Simulation summary

r2SCAN+rVV10//rev-vdW-DF2 predicts that the (101) surface of TiSi in Pnma (outer planes as cut: Si/Si/TiSi/Ti at depths of 0.0/0.8/1.2/2.2 Å, axes: 6.5 × 3.6 × 5.0 Å) (remark: not checked against measurements) has a work function of 5.1 eV.
r2SCAN+rVV10//rev-vdW-DF2 predicts that the (011) facet of RhSi (rhodium silicide) in Pnma, No. 62 (outer planes as cut: Rh2/Si2/Si2/Rh2 at depths of 0.0/0.7/1.8/2.5 Å, axes: 5.6 × 3.1 × 6.4 Å) (remark: not checked against measurements) has a work function of 4.5 eV.
optB88-vdW//rev-vdW-DF2 predicts that the (010) facet of ZrSi2 (zirconium disilicide) in Cmcm, No. 63 (outer planes as cut: Si/Zr/Si2/Zr at depths of 0.0/0.8/2.9/5.0 Å, axes: 3.7 × 14.8 × 3.7 Å) (remark: not checked against measurements) has a work function of 4.4 eV. Experimentally, ZrSi2 (Cmcm) has a work function of 3.9 eV.
RPBE//rev-vdW-DF2 predicts that the (001) facet of Rh2Si in Pnma, No. 62 (outer planes as cut: Si/Rh/Rh/Si at depths of 0.0/0.7/1.5/2.1 Å, axes: 5.5 × 3.9 × 7.4 Å) (remark: not checked against measurements) has a work function of 4.7 eV.
RPBE on rescaled PBEsol geometries gives the (3 3 -2) surface of W in Im-3m (unreconstructed, vicinal to (110)) (remark: not checked against measurements) a work function of 4.1 eV.
r2SCAN+rVV10//rev-vdW-DF2 predicts that the (011) surface of Ni2Si in Pnma (outer planes as cut: Ni2/Ni2/Si2/Si2 at depths of 0.0/0.9/1.0/1.9 Å, axes: 5.0 × 3.7 × 7.0 Å) (remark: not checked against measurements) has a work function of 4.6 eV. When Ni2Si (Pnma) is measured, the work function is 4.94 eV.
rev-vdW-DF2 gives TiN(111), with a full layer of O in the places of the next N (remark: an idealized termination) a work function of 5.9 eV.
rev-vdW-DF2 gives the (010) facet of ScSi (scandium monosilicide) in Cmcm, No. 63 (outer planes as cut: Sc/Si/Si/Sc at depths of 0.0/0.6/2.2/2.7 Å, axes: 4.0 × 9.9 × 3.7 Å) (remark: not checked against measurements) a work function of 3.0 eV.
DFT-PBEsol gives the (501) facet of Cu (copper) in Fm-3m, No. 225 (non-reconstructed, misoriented from the (100) plane) (remark: not checked against measurements) a work function of 4.5 eV. Experimentally, Cu (fcc, Fm-3m) has a work function of 4.65 eV (polycrystal, photoelectric).
optB88-vdW//rev-vdW-DF2 gives the (111) surface of RuAl in Pm-3m (outer planes as cut: Al/Ru/Al/Ru at depths of 0.0/0.9/1.7/2.6 Å) (remark: not checked against measurements) a work function of 4.7 eV.
RPBE//rev-vdW-DF2 gives the (210) surface of HfSi in Pnma (outer planes as cut: Si2/Hf2/Hf2/Si2 at depths of 0.0/0.2/0.7/0.8 Å, axes: 6.9 × 3.8 × 5.2 Å) (remark: not checked against measurements) a work function of 4.0 eV.
RPBE//rev-vdW-DF2 predicts that the (01-11) facet of Ni2Al3 in P-3m1, No. 164 (outer planes as cut: Al/Ni/Al/Al at depths of 0.0/0.5/0.9/1.9 Å, axes: 4.0 × 4.0 × 4.9 Å) (remark: not checked against measurements) has a work function of 4.4 eV.
DFT-PBEsol predicts that Ru3Mo surface alloy on Ru(0001), confined to the top layer (remark: the added element's arrangement is assumed) has a work function of 5.1 eV.
LDA on rescaled PBEsol geometries gives the (243) surface of Al3Sc (L12 structure, unreconstructed, vicinal to (111), second lowest-energy edge termination in PBEsol at midway chemical potentials, whose least coordinated atom is Al with 6 neighbours, with 0.33 fewer Sc atoms per period than the crystal and its terraces would have) (remark: not checked against measurements) a work function of 4.5 eV.
DFT-PBEsol predicts that Au(111) under 1.5% of biaxial tension has a work function of 5.2 eV.
DFT-PBEsol gives the (223) surface of CoSi2 (fluorite structure, unreconstructed, terrace ending in a whole Si-Co-Si layer, vicinal to (111), second lowest-energy edge termination in PBEsol at midway chemical potentials, whose least coordinated atom is Si with 5 neighbours, stoichiometric) (remark: not checked against measurements) a work function of 5.0 eV.